Calculated properties

Calculations on the vacancy–C complex (Vac(O)–C(O)) in monoclinic hafnia (P2_1/c, No. 14) (4-fold Hf-coordinated O site (mean distance 2.20 Å) and 3-fold Hf-coordinated O site (mean distance 2.08 Å), total magnetic moment 1 μB for q = +1 and 0 μB for q = 0) with HISS (remark: one charge is never the lowest (negative U); such values missed their lab check) yield a vertical PL energy, conduction band electron captured by the defect at q = +1 of 2.48 eV and an E_opt (vertical), electron photoionization to the conduction band from charge 0 of 4.69 eV.
Calculations on an As-on-Ga substitution in beta-gallium(III) oxide (C2/m, No. 12) (Ga site in a shell of 6 O, mean radius 2.00 Å, charge states +1 and 0 with net moments of 1 μB and 0 μB respectively, the +1 state being metastable) with hybrid DFT (HSE06) (remark: one charge is never the lowest (negative U); the host also self-traps holes; such energies were too low in their lab check) yield an Eem^vert (h⁺ capture, initial q = 0) of 1.39 eV and an optical ionization energy (vertical) for hole detrapping from charge +1 of 3.89 eV.
Calculations on the H–Mg complex (H(i)–Mg(Hf)) in HZO (Pc, No. 7) (net spin moment: 1 μB for charge -2, 0 μB for charge -3) with DD-r2SCAN (remark: one charge is never the lowest (negative U); a lower electronic state was found; the pair isn't bound at some charges; the host also self-traps holes; such values missed their lab check) yield an Eem^vert (h⁺ capture, initial q = -3) of 1.24 eV.
With DFT (r2SCAN), we obtain for the vacancy–N complex (Vac(Si)–N(C)) in 4H-silicon carbide (on a hexagonal C lattice site and a quasi-cubic Si lattice site, total spin moment 2 μB in the -1 charge state and 1 μB in the -2 charge state) (remark: such energies were too low in their lab check) a vertical PL energy, conduction band electron captured by the defect at q = -1 of 0.39 eV, an E_opt (vertical), electron photoionization to the conduction band from charge -2 of 0.94 eV, an Eem^vert (h⁺ capture, initial q = -2) of 1.66 eV and an optical ionization energy (vertical) for hole detrapping from charge -1 of 2.22 eV.